Calculated properties

* cubic Sn3As4 (space group P-43m), temperature: 900, bands: hse06, doping: 19: Boltzmann transport with scattering in proportion to the density of states (r²SCAN's bands fitted to HSE06's, with spin-orbit coupling) n-type Seebeck coefficient S (10¹⁹ cm⁻³, 900 K, DOS-proportional scattering) -308 μV/K, p-type Seebeck coefficient S (10¹⁹ cm⁻³, 900 K, DOS-proportional scattering) 517 μV/K